First-principles data

Calculations on beta-Al2O5Ti in Cmcm with GW (G0W0@r2SCAN) yield a calculated band gap of 5.7 eV.
With r2SCAN meta-GGA, we obtain for a Ga2Mn5Si(100) slab in I4/mmm an E_surf of 1.6 J/m^2.
With r2SCAN meta-GGA, we obtain for the (331) surface of Ho2Sn2O7 in Fd-3m (remark: may be polar) an E_surf of 1.6 J/m^2.
With r2SCAN meta-GGA, we obtain for CaRu6P4 in P-6m2 a compression modulus of 236 GPa.
Calculations on La2S5Th in Pnma with r2SCAN meta-GGA yield a volume of 24 Å³ per atom.
Calculations on N2Ru in Pnnm with r2SCAN meta-GGA yield a mass density of 7.96 g/cc, a signed distance to the hull of all other phases (positive above) of 270 meV/atom, a cohesive energy Ec of 5.03 eV atom⁻¹ and an electronic DOS g(EF) of 0.34 per eV per atom.
Calculations on a Dy3InMg(151) slab in Cmcm with r2SCAN meta-GGA yield a vacuum work function of 3.6 eV.
Calculations on Cd7Pt4Sr3 in Immm with r2SCAN meta-GGA yield a magnetization M of 0.0 Bohr magnetons per atom.
With a photodiode's simulation (drift-diffusion, with HSE06's gap and AMSET on r2SCAN's bands), we obtain for CuScS2 in R-3m a photodiode f_3dB of 2.68 GHz, a bandwidth × quantum efficiency of 2.68 GHz, a saturation photocurrent density of 152.5 A/cm² and a quantum efficiency under 355 nm illumination of 100 %.
Calculations on dolomite-type B2MgO6Sn (temperature: 300, grain: 20, mass of: Mg, mass: 118.7) with Boltzmann equation in r2SCAN, with Mg's mass set to 118.7 yield an average lattice thermal conductivity at 300 K (BTE, r2SCAN) with the atomic mass of one element changed of 13.13 W/(m·K), a r2SCAN Boltzmann-transport lattice thermal conductivity κl along the best-conducting direction at 300 K after mass substitution on one element of 14.02 W/(m·K), a lattice thermal conductivity along the least conductive direction at 300 K (BTE, r2SCAN, one element's atomic mass modified) of 11.34 W/(m·K), a lattice thermal conductivity anisotropy κ_max/κ_min at 300 K with one element's mass changed (BTE, r2SCAN) of 1.24, a κ_lat (avg., isotopically pure, 300 K, r2SCAN-BTE, mass of one element modified) of 14.04 W/(m·K) and a mean fractional linewidth ⟨Γ/ω⟩ at T = 300 K from the phonon BTE (r2SCAN, one element assigned a different mass) of 0.81 %.
With r2SCAN+rVV10, we obtain for ScIn2Se4 in R-3m a mass density of 5.12 g/cc, a signed distance to the hull of all other phases (positive above) of 107 meV/atom, a cohesive energy Ec of 3.93 eV atom⁻¹ and an electronic DOS g(EF) of 0.53 per eV per atom.
Calculations on MgTa2N3 in P63/mcm with r2SCAN meta-GGA yield a volume of 10 Å³ per atom.